Simulation summary

compound	case	functional	remark	increase in the optical gap ΔEg,opt (undoped host, rigid bands, equal hole density) [eV]	Drude effective mass for an equal density of holes in the rigid bands of the undoped host [m0]	unscreened intraband plasma energy ħω_p of the dopant-free host with the Fermi level rigidly shifted to the same hole density [eV]
CdTe (F-43m) with Cu replacing 6.25% of the Cd atoms (9.0×10²⁰ cm⁻³)	regular array of uncharged dopant atoms, r2SCAN+rVV10-optimized cell of the undoped host, spin-orbit effects omitted	TASK on r²SCAN geometries	the same calculation in HSE06 missed its lab check	0.362	0.640	1.39